Calculated properties

Calculations on H1 K3 S1 (space group P2₁/m, no. 11) with a fit to the RPA's screening (on r²SCAN's bands) yield an inverse range of the screening of 1.14 Å⁻¹.